Relaxed structures from a DFT study of the reaction CuI* → Cu* + I* on Al-terminated θ-CuAl2(001) precovered with 6.8 I per nm²

They can include metastable forms and reference structures, such as a clean host or a free molecule. Learned potentials proposed many of the starting structures, and made any amorphous part.

A slab (Al64Cu24I10), relaxed in rev-vdW-DF2 with the first 48 atoms held:
98
Lattice="12.0884 0 0 0 12.0884 0 0 0 25" pbc="T T F"
Al 3.979 0.957 6
Al 10.023 0.957 6
Al 0.957 2.065 6
Al 7.001 2.065 6
Al 5.088 3.979 6
Al 11.132 3.979 6
Al 2.065 5.088 6
Al 8.11 5.088 6
Al 3.979 7.001 6
Al 10.023 7.001 6
Al 0.957 8.11 6
Al 7.001 8.11 6
Al 5.088 10.023 6
Al 11.132 10.023 6
Al 2.065 11.132 6
Al 8.11 11.132 6
Cu 0 0 7.218
Cu 6.044 0 7.218
Cu 3.022 3.022 7.218
Cu 9.066 3.022 7.218
Cu 0 6.044 7.218
Cu 6.044 6.044 7.218
Cu 3.022 9.066 7.218
Cu 9.066 9.066 7.218
Al 2.065 0.957 8.435
Al 8.11 0.957 8.435
Al 5.088 2.065 8.435
Al 11.132 2.065 8.435
Al 0.957 3.979 8.435
Al 7.001 3.979 8.435
Al 3.979 5.088 8.435
Al 10.023 5.088 8.435
Al 2.065 7.001 8.435
Al 8.11 7.001 8.435
Al 5.088 8.11 8.435
Al 11.132 8.11 8.435
Al 0.957 10.023 8.435
Al 7.001 10.023 8.435
Al 3.979 11.132 8.435
Al 10.023 11.132 8.435
Cu 0 0 9.653
Cu 6.044 0 9.653
Cu 3.022 3.022 9.653
Cu 9.066 3.022 9.653
Cu 0 6.044 9.653
Cu 6.044 6.044 9.653
Cu 3.022 9.066 9.653
Cu 9.066 9.066 9.653
Al 9.974 0.917 10.709
Al 5.125 3.937 10.69
Al 5.156 9.934 10.721
Al 0.882 2.124 10.774
Al 2.139 5.149 10.781
Al 9.999 6.987 10.803
Al 0.91 8.116 10.797
Al 11.11 10.033 10.829
Al 3.978 0.933 10.862
Al 6.997 2.07 10.864
Al 11.101 3.984 10.892
Al 8.084 5.075 10.855
Al 7.055 8.089 10.918
Al 2.074 11.091 10.88
Al 8.078 11.145 10.94
Al 4.044 6.995 10.956
Cu 12.048 0.003 12.066
Cu 6.017 0.053 12.123
Cu 3.054 2.989 12.092
Cu 9.029 3.009 12.104
Cu -0.001 6.036 12.118
Cu 2.981 8.939 12.147
Cu 6.125 6.129 12.246
Cu 9.066 9.141 12.191
Al 2.002 0.975 12.985
Al 1.12 4.106 13.133
Al 9.831 5.235 13.059
Al 0.847 9.986 13.12
Al 4.174 10.877 13.107
Al 4.494 4.646 13.21
Al 8.056 0.879 13.325
Al 10.656 1.606 13.267
Al 10.989 8.02 13.316
Al 6.972 10.066 13.334
Al 5.052 1.995 13.428
Al 7.124 3.953 13.419
Al 10.199 11.004 13.449
Al 8.047 7.231 13.511
Al 1.627 7.302 13.513
Al 5.048 8.172 13.45
I 11.968 2.86 15.243
I 2.852 5.329 15.173
I 2.388 11.42 15.165
I 7.167 11.546 15.615
I 8.084 3.778 15.847
I 11.993 7.384 15.799
I 4.486 2.122 16.01
I 8.118 7.703 16.038
I 4.408 8.421 16.012
I 10.861 11.073 15.989
